Simulation summary

revPBE0 predicts that Hg2Zn3Se3STe [Pm] (remark: doubtful: it includes the strain energy of another functional's geometry) has an energy of mixing from Hg2Zn3Se4Te and Hg2Zn3S4Te in the R3m structure of 2.605 meV/atom.